DFT results

At the HISS level, SnO2 (C2/m) shows a theoretical bandgap energy of 4.49 eV. As measured, SnO2 (P42/mnm) has a band gap of 3.5 eV (approximate).